{"compound": "gaseous Sn(nBu)Cl2", "system": "name: butyldichlorotin", "method": "ωB97X-D3(BJ)", "Sn-C distance (center to ligand) [Å]": 2.173, "Sn-Cl distance (center to ligand) [Å]": 2.341, "smallest C-Sn-Cl angle [degrees]": 107, "largest C-Sn-Cl angle [degrees]": 108, "Cl-Sn-Cl angle [degrees]": 104}
{"compound": "gaseous SnMe3I", "method": "PBE0-D3(BJ)", "Sn-C distance (centre to ligand) [Å]": 2.138, "Sn-I distance (centre to ligand) [Å]": 2.715, "intrinsic atomic orbital charge on the central Sn [e]": 1.09, "Bader charge on the central Sn [e]": 1.55}
{"compound": "gaseous SnEt2", "system": "name: diethyltin", "method": "ωB97X-D3(BJ)", "Sn-C distance (center to ligand) [Å]": 2.180, "C-Sn-C angle [degrees]": 93}
{"compound": "gaseous Sn(CF3)⁻", "system": "triplet, anion of: (trifluoromethyl)tin", "method": "ωB97X-D3(BJ)", "Sn-C distance [Å]": 2.306}
{"compound": "gaseous SnMeF2⁻", "system": "singlet, anion of: difluoro(methyl)tin", "method": "ωB97X-D3(BJ)", "Sn-C distance [Å]": 2.208, "Sn-F distance (center to ligand) [Å]": 2.022, "C-Sn-F angle [degrees]": 92, "F-Sn-F angle [degrees]": 96}
{"compound": "gaseous SnMe3(NEt2)", "method": "PBE0-D3(BJ)", "Sn-C distance (centre to ligand) [Å]": 2.143, "Sn-N distance (centre to ligand) [Å]": 2.054, "intrinsic atomic orbital charge on the central Sn [e]": 1.25, "Bader charge on the central Sn [e]": 1.74}
{"compound": "gaseous SnMe(NMe2)2⁺", "system": "singlet, cation of: bis(dimethylamido)(methyl)tin", "method": "ωB97X-D3(BJ)", "Sn-C distance (center to ligand) [Å]": 2.094, "Sn-N distance (center to ligand) [Å]": 1.937, "smallest C-Sn-N angle [degrees]": 120, "largest C-Sn-N angle [degrees]": 121, "N-Sn-N angle [degrees]": 119}
{"compound": "gaseous SnMe(OMe)⁺", "system": "doublet, cation of: methoxo(methyl)tin", "method": "ωB97X-D3(BJ)", "Sn-C distance (center to ligand) [Å]": 2.208, "Sn-O distance [Å]": 1.896, "C-Sn-O angle [degrees]": 104}
{"compound": "homogeneous gas reaction in which SnCl2 and Zn(C2H5)2 swap ligands to yield Sn(C2H5)Cl and Zn(C2H5)Cl", "method": "ωB97X-D3(BJ)", "Sn-C distance (new bond in the first product) [Å]": 2.17, "Sn-C Mayer bond order (new bond in the first product)": 1.01, "Hirshfeld charge on the Sn in the first product [e]": 0.41, "Zn-Cl distance (new bond in the second product) [Å]": 2.11, "Zn-Cl Mayer bond order (new bond in the second product)": 1.02, "Hirshfeld charge on the Zn in the second product [e]": 0.50}
{"compound": "gaseous SnMe(NH2)3⁻", "system": "doublet, anion of: triamido(methyl)tin", "method": "ωB97X-D3(BJ)", "remark": "the ion is at best metastable", "Sn-C distance [Å]": 2.180, "shortest Sn-N distance (center to ligand) [Å]": 2.087, "longest Sn-N distance (center to ligand) [Å]": 2.184, "smallest C-Sn-N angle [degrees]": 99, "largest C-Sn-N angle [degrees]": 106, "smallest N-Sn-N angle [degrees]": 88}
{"compound": "gaseous Sn(iPr)(NMe2)2⁻", "system": "singlet, anion of: bis(dimethylamido)(isopropyl)tin", "method": "ωB97X-D3(BJ)", "Sn-C distance (center to ligand) [Å]": 2.246, "shortest Sn-N distance (center to ligand) [Å]": 2.116, "longest Sn-N distance (center to ligand) [Å]": 2.146, "smallest C-Sn-N angle [degrees]": 94, "largest C-Sn-N angle [degrees]": 98, "N-Sn-N angle [degrees]": 90}
{"compound": "gaseous Sn(vinyl)⁺", "system": "singlet, cation of: vinyltin", "method": "ωB97X-D3(BJ)", "Sn-C distance (center to ligand) [Å]": 2.083}